First-principles data

Compound & Symmetry & Case & Method & Remark & Result \\
\hline
MgAu5As & P4/mmm & - & r²SCAN & - & enthalpy of formation -0.1 eV atom⁻¹ \\
WCu2Ag & P4/mmm & on the lattice of WPd2Ag & PBEsol & - & phonon-limited basal-plane resistivity at 300 K 13.61 μΩ cm; ρc (phonon-limited, 300 K) 26.78 μΩ cm; electron-phonon coupling constant λ 0.385; average distance an electron travels between collisions at 300 K 7.982 nm \\
BaSrLuAsO6 & F-43m & - & DD-PBE0 & - & calculated direct band gap 5.953 eV \\
In2Ga2Se3Te & Cm & +2% biaxial strain in the (100) plane & SevenNet-0+D3(BJ) (machine-learned potential) & without LO-TO splitting & maximum zone-center phonon frequency (no LO-TO splitting) 242 cm-1 \\
LaOsSi3 & I4mm & -3% (001) biaxial strain, out-of-plane dimension fixed & rev-vdW-DF2 & - & DOS within ~0.2 eV of EF 0.373 states/eV per atom; ΔE vs. the undeformed cell 29.93 meV atom⁻¹; mean biaxial stress (tension positive) -9.330 GPa \\
NbAu2 & P6/mmm & at 12 GPa & r²SCAN & - & DOS within ~0.2 eV of EF 0.270 states/eV per atom; average Fermi velocity 6.999 10⁵ m/s \\
In4GaP5 & I-4 & - & r²SCAN+SOC & - & enthalpy of formation -0.4 eV atom⁻¹ \\
As4SiS8 & F-43m & at 0.5 GPa & HSE06 & - & calculated direct band gap 2.362 eV \\
SnGe2SiO8 & Immm & - & r²SCAN & - & calculated bandgap 2.8 eV \\
NiCoS2 & P-4m2 & under uniaxial strain of +1.5% in the [100] direction & rVV10 & - & DOS within ~0.4 eV of EF 1.012 states/eV per atom; maximum zone-centre vibrational frequency of the computational cell 318.6 cm-1; largest on-site spin moment 1.297 μB; ΔE vs. the undeformed cell 1.284 meV atom⁻¹; σ_uniaxial (tensile > 0) 1.403 GPa \\
Ga3B2Bi5 & I-4m2 & - & HSE06 & - & enthalpy of formation 0.4 eV atom⁻¹ \\
stannite Ag2CdSnS4 & - & - & HSEsol & - & calculated bandgap 1.2 eV \\
SnHg2ZnTe4 & R3m & - & r²SCAN & - & enthalpy of formation -0.2 eV atom⁻¹ \\
W2V2CN3 & Pm & at the lattice parameters of Nb2V2CN3 & r²SCAN & - & DOS within ~0.2 eV of EF 0.449 states/eV per atom \\
TaPt2Cu & Pmmm & - & HSE06 & - & average volume per atom 15 Å^3/atom \\
Cd2Ni3Si & R-3m & - & mBEEF & - & calculated bandgap 0.0 eV \\
SnPb2SiO8 & Cmmm & - & PET-OMAD-S (machine-learned potential) & without LO-TO splitting & maximum zone-center phonon frequency (no LO-TO splitting) 712 cm-1 \\
Cd2In2O5 & R3m & - & r²SCAN & - & lattice constant a 3.543 Å; c lattice constant 36.47 Å; density ρ 6.718 g/cm³; average nearest-neighbor distance ⟨dNN⟩ 2.157 Å \\
MgIr2Sn2 & P-3m1 & +1.5% (11-20) biaxial strain, out-of-plane dimension fixed & HISS+SOC & - & DOS within ~0.2 eV of EF 0.330 states/eV per atom; ΔE vs. the undeformed cell 9.453 meV atom⁻¹; mean biaxial stress (tension positive) 5.219 GPa \\
TaMoVCrC2 & P4mm & under uniaxial strain of +1% in the [110] direction & PET-OMat-S (machine-learned potential) & - & lowest zone-centre optic mode frequency (negative when imaginary) 136.4 cm-1 \\
HRhS2 & Pmn2_1 & (010) in-plane biaxial strain of +2% & r²SCAN+D3(BJ) & - & average volume per atom 16 Å^3/atom \\
Li2InGaTe4 & I-4 & at 8 GPa & PET-MAD-S 1.6 (machine-learned potential) & - & average volume per atom 26 Å^3/atom \\
RbCdAlBr6 & P312 & - & r²SCAN & - & lowest zone-centre optic mode frequency (negative when imaginary) 36.92 cm-1; mean clamped-ion dielectric constant 2.950; long-wavelength refractive index n∞ averaged over polarisation directions 1.718; optical anisotropy Δn (ne − no) -0.147 \\
V2SnPtS8 & P3m1 & - & r²SCAN & - & net spin moment 0.2 Bohr magnetons per atom \\
ZnBiI & Cmcm & - & SevenNet-l3i5+D3(BJ) (machine-learned potential) & doubtful: it relaxed to a cell whose proportions differ from the given one's by over 8%; without LO-TO splitting & maximum zone-center phonon frequency (no LO-TO splitting) 170 cm-1 \\
CaAl2TiO6 & R-3 & - & TPSS & - & calculated bandgap 3.4 eV \\
stannite Cu2HgSnTe4 & - & +0.75% [110]/[001] shear strain & PBEsol & without LO-TO splitting & maximum zone-center phonon frequency (no LO-TO splitting) 184 cm-1 \\
LuAl & Pm-3m & under uniaxial strain of -0.8% in the [001] direction & optB86b-vdW & - & average volume per atom 21 Å^3/atom \\
AgCdIrH6 & F-43m & - & r²SCAN & - & reciprocal of the direction-averaged inverse hole effective mass 0.987 m_0 \\
KScC2O6 & R-3 & - & r²SCAN & - & average electron effective mass 1.23 m_0 \\
CuIn2 & R-3m & - & r²SCAN & - & enthalpy of formation 0.2 eV atom⁻¹ \\
TiTa2C2 & Immm & - & r²SCAN & without LO-TO splitting & maximum zone-center phonon frequency (no LO-TO splitting) 652 cm-1 \\